{"compound": "InP", "system": "complex formed by a substitutional N impurity at the P site and a P antisite on the In site, global-minimum configuration found for each charge state", "method": "r2SCAN meta-GGA", "lowest principal value of the elastic dipole (positive if it expands the crystal) (charge 0) [eV]": -17.9, "middle principal value of the elastic dipole (positive if it expands the crystal) (charge 0) [eV]": -17.9, "highest principal value of the elastic dipole (positive if it expands the crystal) (charge 0) [eV]": 0.7}